At the r²SCAN level, interstitial H near the interface of Si$_{0.75}$Ge$_{0.25}$ on Si(001) with the Si$_{0.75}$Ge$_{0.25}$ coherently strained (4.1 Å on the Si side of interface 1, coordinated by 2 Si at charge +1 and by 1 Si at charge -1) (remark: one site in one model; shallow levels aren't counted; its depth differs with its charge) shows a stable charge with the Fermi level at the VBM of Si0.75Ge0.25 of 1 e and a stable charge with the Fermi level at the CBM of Si0.75Ge0.25 of -1 e.
According to DD-r²SCAN, B on Si's site in HfSiO4 in I41/amd (in its lowest form at each charge) (remark: not checked against measurements) has a lowest principal value of the elastic dipole (positive if it expands the crystal) (charge -1, Fermi level at the valence band top) of -13.4 eV, a middle principal value of the elastic dipole (positive if it expands the crystal) (charge -1, Fermi level at the valence band top) of -8.5 eV and a highest principal value of the elastic dipole (positive if it expands the crystal) (charge -1, Fermi level at the valence band top) of -8.5 eV.
According to HISS, Ru on the Ga site in wurtzite gallium(III) nitride in P6$_3$mc, no. 186 (spin state with total moment 1 μB for defect charge 0 and 2 μB for defect charge -1, metastable form of the defect at charge -1) (remark: a lower electronic state was found; the carrier changes its orbital on the way; from an extrapolated curve; such barriers missed their lab check, and real ones can be far lower) has a classical capture barrier from the configuration-coordinate curves (hole capture at charge -1) of 2.01 eV.
According to r²SCAN, the Cl_O defect in a-In-Zn-O (In/Zn = 1/3) (averaged over sites, E$_F$ = CBM, ½Cl$_2$ and ½O$_2$ references) (remark: a learned potential made the glass; not checked against measurements; the sites that gave a value needn't be typical; some sites trap no further electrons; some of its traps are shallow in r2SCAN, and may ionise in a larger cell) has a formation energy (charge -1) of 4.14 eV.
According to r²SCAN-D4//ωB97X-D3(BJ), the gas-phase ion-pair formation e⁻ + TaCl4(dmp) → TaCl3(dmp)⁺ + Cl⁻ + e⁻ (dmp: 3-dimethylaminopropyl) (remark: not checked against measurements) has a thermochemical threshold energy at 0 K of 6.27 eV.
At the HSE level, defect complex of an oxygen vacancy and an added fluorine atom near the a-SiO$_2$/a-InGaZnO$_4$ heterointerface (model 2) (0.5 Å from interface 2 on the amorphous SiO$_2$ side) (remark: one site in one model; includes a wider rearrangement of the stack; not checked against measurements) shows a binding energy (positive if bound) relative to interstitial F 5.4 Å into the amorphous SiO2 (Fermi level at the VBM of amorphous InGaZnO4) of 2.29 eV, a binding energy (positive if bound) relative to interstitial F 5.4 Å into the amorphous SiO2 (Fermi level at mid-gap of amorphous InGaZnO4) of 3.60 eV and a binding energy (positive if bound) relative to interstitial F 5.4 Å into the amorphous SiO2 (Fermi level at the CBM of amorphous InGaZnO4) of 4.26 eV.
At the rev-vdW-DF2 level, MoCl5 adsorbed on Mo(110) precovered with 10.7 Si per nm² (1.12 nm² cell) (remark: an adsorbed state may be short-lived; it may split as it lands) shows a net Bader charge on the adsorbate of -1.70 e, a work function change on adsorption of 0.40 eV and a highest harmonic wavenumber of the adsorbate of 349 cm-1.
According to PBEsol ΔSCF on r²SCAN geometries, a vacancy on the O sublattice next to Ga on the Hf site in hafnium zirconate (HfZrO$_4$) in Pc, no. 7 (polar orthorhombic phase, Hf and Zr in alternate (001) planes, charge +1, on the O site with 2 Hf at 2.04 to 2.14 Å and 1 Zr at 2.17 Å, atom: Hf with 6 O at 2.05 to 2.17 Å, 2.3 Å from the defect) (remark: such values missed their lab check, which had only other elements; the frozen core may make Hf's shifts 10 to 20% too large) has a core-level Hf 4f binding-energy shift (relative to the perfect crystal) of 0.34 eV.
According to rev-vdW-DF2, the reaction CH2CHCHC* → CHCHCHC* + H* on Si-terminated CoSi2(111) (remark: this method missed its lab check) has an activation barrier from the adsorbed reactant of 0.51 eV.
According to r²SCAN, N on the C site in rocksalt tantalum monocarbide (remark: not checked against measurements) has a relaxation volume of -0.5 Å³, a slope of the formation energy with tensile biaxial strain in the (001) plane of 16 meV/% and a slope of the formation energy with tensile strain under uniaxial stress along [100] of 7 meV/%.
According to RPBE, Ta on Co's site at the basal ⟨a⟩ edge dislocation in Co in P63/mmc (Burgers vector 1/3⟨11-20⟩, line along ⟨1-100⟩, glide plane (0001), one defect per 8.7 Å of line) has a distance from Ta to its nearest atom (in the bulk) of 2.58 Å, a Löwdin charge of Ta (in the bulk) of -0.17 e and a Hirshfeld moment of Ta (in the bulk) of 0.53 μB.
According to transition-state theory on optB88-vdW//r²SCAN+rVV10, the reaction [C6H6N]* + Hf(NMe2)4 → NMe2* + [C6H6N]Hf(NMe2)3 (Hf(NMe2)4 = tetrakis(dimethylamido)hafnium) at a full inhibitor layer of aniline (bound by aniline + OH* → C6H6N* + H2O; 3.6 per nm²), less one molecule per cell, on wurtzite CoO(0001) with 5.7 bridging OH per nm² (a model of native cobalt oxide) (at a gas pressure of 10 Pa, in a 1.40 nm² simulation cell) (remark: not checked against measurements; in the adsorbed product the ligand only bridges to the surface; this method nearly closes the oxide's gap; with estimated vibrations) has a Arrhenius activation energy of desorption of the gaseous product (250 °C) of 1.36 eV and a log10 of the rate constant of desorption of the gaseous product in s⁻¹ (250 °C) of 7.9.
According to PBE0-D3(BJ)/SMD//B3LYP-D4 with no outer waters, the aqueous conversion of [Ti(H3SiO4)(OH)5]²⁻ (octahedral, singlet, ligand bound by 1 O, protonated at O ×3) to [TiO(H3SiO4)(OH)3]²⁻ (square pyramidal, singlet, ligand bound by 1 O, protonated at O ×3) (balanced by liquid water; ligand, in any protonation state: silicate) (remark: not checked against measurements) has a standard Gibbs energy change at 25 °C of -21.1 kJ/mol.
According to r²SCAN with HSE06 band edges, Ta on the Ge site in rutile germanium oxide (chemical potentials referenced to the elemental phases) (remark: not checked against measurements) has a formation energy with Fermi level in mid gap of -3.99 eV and a most stable charge with Fermi level in mid gap of 1 e.
According to LAK on r²SCAN geometries, an H atom (neighbours Ga at 1.59 Å (which has 3 O), In at 2.17 Å (5 O); nearest O at 2.72 and 2.76 Å) at an O vacancy holding one H (charge +1; as H on metal; the missing O was bonded to 2 In, 1 Ga and 1 Zn; nearest metals Ga at 1.9 Å, In at 2.4 Å, In at 2.5 Å, Zn at 2.6 Å and In at 3.4 Å) in In-Ga-Zn oxide (amorphous, 3:1:1 metal atomic ratio) (remark: such values missed their lab check, which had only other elements; a learned potential made the glass) has a quadrupole coupling C_Q of ²H of 0.085 MHz and a field-gradient asymmetry η of 0.05.
According to HSE06 on r²SCAN geometries, a Zn atom (neighbours O at 1.94, 1.96, 1.96 and 2.14 Å; nearest metal Zn at 2.82 Å; 1.97 Å from the defect) at an O vacancy (charge +1; the missing O was bonded to 2 In and 2 Zn; nearest metals Zn at 2.0 Å, In at 2.3 Å, Zn at 2.5 Å, In at 2.9 Å and Zn at 3.3 Å) in amorphous oxide of In and Zn in the atomic ratio 1:5 (remark: a learned potential made the glass; it may ionize in a larger cell; this form is never the stable one in HSE06) has a net s spin on the atom (in its PAW sphere) of 0.014 electrons, a net p spin on the atom (in its PAW sphere) of 0.013 electrons and a net d spin on the atom (in its PAW sphere) of 0.006 electrons.